Simulation summary

crystal; space group; theory; remark; formation energy [eV per atom]
Ag5Cu; #123; LAK; doubtful: it includes the strain energy of another functional's geometry; 0.10
Mg2Pb2S3Se; R3m; SOGGA; -; -0.73
InCl2Br; #12; rVV10; -; -1.22
Li2SrGeS4; #121; OFR2; -; -1.35
Cu5AgSi; #123; MS-PBEl; -; 0.09
PtAuNi2Si2; #156; SCAN; -; -0.39
Zr3PtRh2Zn3; #189; DFT-LDA; -; -0.71
NbSi5Mo2Ru4; #139; HSE; -; -0.53
InGa2Al3As6; #25; MS-PBEl; -; -0.42
CuHg2AlTe4; #8; HSE; -; -0.36
LaCuO3; #40; GGA-PBEsol; -; -2.08
Sc3Ru2Ir; #123; SevenNet-0 (machine-learned potential); -; -0.77
Fe2CoNiPd4P4; #121; PET-OMat-S (machine-learned potential); -; -0.58
ZrFeNiSi2; I-4m2; MACE-MPA-0 (machine-learned potential); -; -0.74
BeCdZn2S4; #121; DFT-LDA; -; -0.90
AlS; Fmm2; DFT-LDA; -; -1.00
LaGa6AlN8; #111; PET-OMAD-S (machine-learned potential); -; -0.66
RhAsS; #198; HSE; -; -0.86
AgZn2AlS2O2; #42; r2SCAN+D4; -; -1.36
BaSrHgP2; #36; r²SCAN; -; -1.03
AgGaGeO4; #82; r²SCAN; -; -1.53
LuZrGe; #129; r²SCAN; -; -0.78
Ca2Rh3Sb; #166; r²SCAN; -; -0.69
LuH2S2Cl; #11; DFT-LDA; doubtful: it includes the strain energy of another functional's geometry; -1.27